{"formula": "dried amorphous SiO2, with strained, exposed Si and 1.4 free OH per nm²", "case": "C atom (bonded to H and 2 C; one of 5 alike) of intact adsorbed PhSH, coverage 0.69 per nm²", "xc": "r2SCAN+rVV10", "remark": "one small patch, and a learned potential made the glass; the surface is metastable, as it has a lower form", "bond length C-H [Å]": 1.08, "bond length C-C [Å]": 1.39, "height above the adsorbate-free surface's top heavy atom [Å]": 0.8}
{"formula": "reaction Ir(cod)(Cp)* → Ir(cyclo[CCHCHCHCH])(cod)* + H* on Ir(211)", "case": "cod: 1,5-cyclooctadiene", "xc": "harmonic transition-state theory on optB88-vdW//rev-vdW-DF2", "remark": "the same calculation in rev-vdW-DF2 missed its lab check on barriers", "log10 of the forward rate constant in s⁻¹ (200 °C)": 6.4, "log10 of the forward rate constant in s⁻¹ (300 °C)": 7.6, "log10 of the forward rate constant in s⁻¹ (400 °C)": 8.5, "log10 of the backward rate constant in s⁻¹ (300 °C, per site at unit coverages)": -19.8, "log10 of the reaction probability per collision from the gas (300 °C)": 0.0}
{"formula": "V_O filled by two H in amorphous In-Ga-Zn-O, In:Ga:Zn = 1:2:1", "xc": "HSE06", "remark": "a learned potential made the glass; not checked against measurements; the RPA puts such levels lower in energy", "standard deviation over sites of the transition level (+2/0) [eV]": 0.18, "standard deviation over sites of the transition level (+2/0, after any downhill hop at each charge) [eV]": 0.22}
{"formula": "gas-phase reaction Mo(OtBu)5 → Mo(OH)(OtBu)4 + Me2C=CH2", "xc": "ωB97M(2)//PBE0-D3(BJ)", "remark": "not checked against measurements", "reaction enthalpy at 298 K [kJ/mol]": 57.8}
{"formula": "bixbyite In2O3", "sg": "Ia-3", "case": "interstitial B, charge +3, no free-carrier scattering, 1e20 defects/cm³, 300 K, relaxation-time approximation", "xc": "r2SCAN + T-matrix and Boltzmann transport", "remark": "this method missed its lab check on dopants that give free carriers; the defect's scattering is probably a little low", "phonon frequency (below which 50% of the heat is carried) [THz]": 1.2, "phonon mean free path (below which 50% of the heat is carried) [nm]": 180}
{"formula": "monoclinic IGZO", "sg": "P2/m, monoclinic", "case": "complex formed by fluorine substituting for oxygen and nitrogen substituting for oxygen (F_O–N_O), Ga and Zn ordered in rows, charge +1, spin 1/2, on the O site with 2 Ga and 2 Zn at a mean 2.03 Å and the O site with 3 In and 1 Zn at a mean 2.12 Å, about Cs symmetry, nucleus: O with 1 Ga at 1.96 Å and 3 In at 2.19 to 2.24 Å, 2.81 Å from the atom with the most spin, mean of 2 alike", "xc": "HSE06", "principal ¹⁷O hyperfine value (smallest in size) [MHz]": -3.07, "principal ¹⁷O hyperfine value (middle in size) [MHz]": -3.24, "principal ¹⁷O hyperfine value (largest in size) [MHz]": -16.9, "core-polarization part of the isotropic ¹⁷O hyperfine coupling [MHz]": 3.55}
{"formula": "amorphous In-Ga-Zn oxide (In:Ga:Zn = 1:1:4)", "case": "Zn atom (bonded to 5 O; 3.52 Å from the defect) at an O vacancy holding one H (charge -1; as H on metal; the missing O was bonded to 4 Zn; nearest metals Zn at 1.5 Å, Zn at 1.7 Å, In at 2.1 Å, Zn at 2.7 Å and Zn at 3.3 Å)", "xc": "r2SCAN", "remark": "such values missed their lab check; a learned potential made the glass; it may ionize in a larger cell; metals trap two of the electrons, and in HSE06 such forms are almost never as stable as charge +1", "quadrupole coupling C_Q of ⁶⁷Zn [MHz]": -8.9, "field-gradient asymmetry η": 0.63}
{"formula": "single H trapped at an O vacancy in amorphous In–Zn–O with an In:Zn cation ratio of 1:1", "case": "averaged across sites", "xc": "DD-PBE0", "remark": "a learned potential made the glass; not checked against measurements; leaves out sites that trap nothing, so probably too deep for the whole film; some of its traps are shallow in r2SCAN, and may ionise in a larger cell", "transition level below conduction band (+1/-1) [eV]": -0.79, "transition level below conduction band (+1/-1, after any downhill hop at each charge) [eV]": -0.89}
{"formula": "the reaction Al(CH3)* + H* → Al* + CH4* on Ru(0001)", "xc": "harmonic transition-state theory on rev-vdW-DF2", "remark": "this method missed its lab check on barriers", "log10 of the forward rate constant in s⁻¹ (200 °C, per site at unit coverages)": -5.9, "log10 of the forward rate constant in s⁻¹ (300 °C, per site at unit coverages)": -2.6, "log10 of the forward rate constant in s⁻¹ (400 °C, per site at unit coverages)": -0.3, "log10 of the backward rate constant in s⁻¹ (300 °C, per site at unit coverages)": 2.7}
{"formula": "gaseous CF3CF", "xc": "ωB97M-V//ωB97X-D3(BJ)", "remark": "not checked against measurements", "adiabatic electron affinity [eV]": 1.80}
{"formula": "zinc blende aluminum phosphide", "sg": "F-43m, cubic", "case": "antimony substituting for phosphorus (Sb_P), electrically neutral", "xc": "r2SCAN + T-matrix and Boltzmann transport", "remark": "this method missed its lab check", "lattice thermal conductivity at 300 K (1e17 defects/cm³) [W/(m K)]": 105, "lattice thermal conductivity at 300 K (1e18 defects/cm³) [W/(m K)]": 101, "lattice thermal conductivity at 300 K (1e19 defects/cm³) [W/(m K)]": 83.3, "lattice thermal conductivity at 300 K (1e20 defects/cm³) [W/(m K)]": 45.2, "lattice thermal conductivity at 300 K (1e21 defects/cm³) [W/(m K)]": 15.2}
{"formula": "perovskite-type LaScO3", "case": "(001)-oriented film under 0% biaxial strain, Pnma phase, pseudocubic axes with a ≤ b, single domain, constant strain, T = 0 K", "xc": "r2SCAN+rVV10 with PBEsol's Born charges and ε∞", "remark": "not checked against measurements", "mean static permittivity": 29.7, "static permittivity normal to the film": 29.7, "static permittivity along a": 29.5, "static permittivity along b": 30.1, "static permittivity along c": 29.7}
{"formula": "TiCl4 on F-terminated wurtzite ZnO(10-10), 11.9 F per nm²", "case": "coverage 0.75 per nm², reacted: split into TiCl3 (on F, O and Zn) and Cl (on Zn), 1 Ti-Cl bond opened", "xc": "HSE06-D3//r2SCAN+rVV10", "remark": "not checked against measurements; the surface is metastable, as it has a lower form; other products may be lower", "reactive adsorption energy from the gas (negative if exothermic) [eV]": -2.08}
{"formula": "Hf0.5Zr0.5O2:Sn (Pca2₁, Sn on 6.25% of cation sites)", "case": "(001) film with εxx = εyy = 0% in the film plane, one quasirandom Hf15Zr15Sn2O64 supercell, monodomain, index 1 for the long axis, index 3 for the polarization direction relative to fluorite", "xc": "r2SCAN", "remark": "not checked against measurements", "elastic constant C11 [GPa]": 312, "elastic constant C22 [GPa]": 391, "elastic constant C33 [GPa]": 381, "elastic constant C23 [GPa]": 120, "elastic constant C13 [GPa]": 77, "elastic constant C12 [GPa]": 118}
{"formula": "aqueous equilibrium [Sb(OH)4]⁻ + C4H6O6 ⇌ [Sb(C4H3O6)(OH)]⁻ + 3 H2O", "case": "ligand, in any protonation state: L-tartrate", "xc": "DLPNO-CCSD(T)/CBS//B3LYP-D4 plus ωB97M-V/SMD solvation with no outer waters", "remark": "not checked against measurements, and ωB97M-V/SMD's mean absolute error on binding constants is 8.1 log units", "log10 of the equilibrium constant at 25 °C": 17.6}
{"formula": "HfO2:Ce (Pca2₁, Ce on 6.25% of cation sites)", "case": "epitaxially strained to the (001) plane of the polar phase at -2% biaxial strain, in its own lowest-energy orientation, single Hf30Ce2O64 SQS", "xc": "PBEsol", "remark": "not checked against measurements", "shortest edge of the pseudocubic cell [Å]": 4.944, "middle edge of the pseudocubic cell [Å]": 5.142, "longest edge of the pseudocubic cell [Å]": 5.267}